Simulation summary

compound, space group, system, functional, remark, phonon frequency at 50% thermal conductivity accumulation [THz], phonon mean free path Λ corresponding to a normalized cumulative thermal conductivity of 50% [nm]
bixbyite In2O3, Ia-3, "B on In's site, C2-symmetric In site, charge +2, B relaxed off the site, no free-carrier scattering, 1e20 defects/cm³, 300 K, relaxation-time approximation", HSE06 (partly with r2SCAN force constants) + T-matrix and Boltzmann transport, the same calculation in r2SCAN missed its lab check on dopants that give free carriers; the defect's scattering is probably a little low, 1.2, 180
sapphire (Al2O3), -, "vanadium replacing aluminum, +2 charge state, 1 × 10²⁰ defects per cm³, at 300 K within the relaxation time approximation, excluding scattering by free carriers", r2SCAN + T-matrix and Boltzmann transport, this method missed its lab check on dopants that give free carriers; the defect's scattering is probably a little low, 4.2, 63
4H-SiC, -, "calcium replacing carbon (Ca_C), polytype 4H, h site of the C sublattice, charge q = +2, relaxed geometry with off-site Ca, free-carrier scattering omitted, defect density 1e20/cm³, temperature 300 K, relaxation-time approx.", HSE06 (partly with r2SCAN force constants) + T-matrix and Boltzmann transport, "the same calculation in r2SCAN missed its lab check on dopants that give free carriers; the defect's scattering is probably a little low; may not be converged in the phonon mesh; rough, as its electronic state depends on the k-points", 2.1, 1900
MgO, -, "chromium replacing magnesium (Cr_Mg), RTA at 300 K, 1×10^20 uncharged defects per cm³, each with 4 unpaired electrons", r2SCAN + T-matrix and Boltzmann transport, this method missed its lab check; leaves out scattering by the defect's spin or reorientation; may not be converged in the phonon mesh, 6.9, 23
wurtzite ZnO, P63mc, "interstitial Ni, charge +2, 2 unpaired electrons, no free-carrier scattering, 1e20 defects/cm³, 300 K, relaxation-time approximation", HSE06 (partly with r2SCAN force constants) + T-matrix and Boltzmann transport, the same calculation in r2SCAN missed its lab check on dopants that give free carriers; the defect's scattering is probably a little low; leaves out scattering by the defect's spin or reorientation, 1.6, 220
AlSb, -, "tantalum replacing aluminum (Ta_Al), RTA at 300 K, 1×10^20 uncharged defects per cm³, each with 2 unpaired electrons", PBEsol (partly with r2SCAN force constants) + T-matrix and Boltzmann transport, the same calculation in r2SCAN missed its lab check; leaves out scattering by the defect's spin or reorientation, 1.1, 180
monoclinic Ga2O3, -, "potassium replacing gallium (K_Ga), Ga_oct site, q = -2, 1×10²⁰ defects cm⁻³, T = 300 K, RTA without phonon-electron scattering", r2SCAN + T-matrix and Boltzmann transport, this method missed its lab check on dopants that give free carriers; the defect's scattering is probably a little low, 2.0, 76